Formula  Case  Method  Enthalpy change of the reaction at 298 K [eV]
the reaction Rh(acac)(CO)2(g) + 6 HCOOH(g) → Rh(s) + 13 CO(g) + 13/2 H2(g) + 3 H2O(g)  acac: acetylacetonate  CCSD(T) with measured sublimation enthalpies  7.44